Within PBEsol, the (110) surface of TiPt2Cu (P4/mmm) (11.4 Å film) is found to have a surface energy σ of 1.6 J m-2.

the ZnNaRbS2 (001) surface (C2/c, #15) (10.6 Å film) was studied in r2SCAN, where its surface energy σ equals 0.3 J m-2.

the ordered Ga0.2Al0.8N (110) surface (I4/m, #87) (13.7 Å film) was studied in HSE06, where its surface energy σ equals 2.3 J m-2.

The (001) surface of La2IrRhB2N2 (P-4m2) (15.0 Å film) was studied in optB88-vdW (remark: doubtful: it includes the strain energy of another functional's geometry), where its surface energy σ equals 1.2 J m-2.

The (010) surface of LaBiO3 (P21/c) (6.3 Å film) was studied in r2SCAN, where its surface energy σ equals 0.4 J m-2.

the PtIrSc2 (110) surface (P4/mmm, #123) (6.8 Å film) was studied in MACE-MPA-0 (machine-learned potential), where its surface energy σ equals 1.3 J m-2.

Within HSEsol, the Pd3Sb2 (010) surface (Ibam, #72) (21.7 Å film) (remark: doubtful: it includes the strain energy of another functional's geometry) is found to have a surface energy σ of 0.7 J m-2.

Within CHGNet 0.3.0 (machine-learned potential), the (001) surface of HgCd2 (I4/mmm) (17.3 Å film) is found to have a surface energy σ of 0.2 J m-2.

Within MACE-MPA-0 (machine-learned potential), the SnFe3 (10-10) surface (P63/mmc, #194) (4.6 Å film) is found to have a surface energy σ of 1.0 J m-2.

The (11-20) surface of HfInSe2 (R3m) (5.4 Å film) was studied in PBEsol, where its surface energy σ equals 0.6 J m-2.

the Co6NbTi5 (001) surface (Immm, #71) (11.7 Å film) was studied in PBEsol, where its surface energy σ equals 2.4 J m-2.

the TaCrC2 (110) surface (P4/mmm, #123) (4.3 Å film) was studied in HSE06 (remark: doubtful: it includes the strain energy of another functional's geometry), where its surface energy σ equals 2.1 J m-2.

The (110) surface of Ag3GeS4 (Pmn21) (10.2 Å film) was studied in PBEsol, where its surface energy σ equals 0.2 J m-2.

Within HSE06, the Hg2NaKBr6 (11-20) surface (R-3, #148) (10.7 Å film) (remark: doubtful: the cells may differ in a second way, such as a distortion that only some of them made, so their differences needn't come from the stated change) is found to have a surface energy σ of 0.0 J m-2.

the Cu4Au5Ge (110) surface (P4/mmm, #123) (4.4 Å film) was studied in BEEF-vdW (remark: doubtful: it includes the strain energy of another functional's geometry), where its surface energy σ equals 0.9 J m-2.

the AuRuTa (110) surface (I4mm, #107) (7.0 Å film) was studied in HSEsol (remark: doubtful: it includes the strain energy of another functional's geometry), where its surface energy σ equals 2.4 J m-2.

the Ga2Rh2Ge (10-10) surface (P-3m1, #164) (7.2 Å film) was studied in PBEsol, where its surface energy σ equals 1.6 J m-2.

the GaIrZr4 (100) surface (I422, #97) (16.5 Å film) was studied in HSE06 (remark: doubtful: it includes the strain energy of another functional's geometry), where its surface energy σ equals 2.0 J m-2.

The (001) surface of Mn6Co5Ni (Immm) (18.0 Å film) was studied in r2SCAN, where its surface energy σ equals 2.4 J m-2.

Within HSE12, the CuAgScY (110) surface (F-43m, #216) (7.2 Å film) (remark: doubtful: it includes the strain energy of another functional's geometry) is found to have a surface energy σ of 1.2 J m-2.

Within PBEsol+SOC, the (0001) surface of Pt2Cu (P63/mmc) (19.7 Å film) (remark: doubtful: it includes the strain energy of another functional's geometry) is found to have a surface energy σ of 1.3 J m-2.

The (110) surface of VMnFeCo (F-43m) (6.0 Å film) was studied in SevenNet-l3i5 (machine-learned potential), where its surface energy σ equals 2.5 J m-2.

the RhCa8 (111) surface (Fm-3m, #225) (12.7 Å film) was studied in r2SCAN, where its surface energy σ equals 0.4 J m-2.

Within MACE-MPA-0 (machine-learned potential), the (100) surface of Ru3Ir (Pmmn) (4.3 Å film) is found to have a surface energy σ of 2.6 J m-2.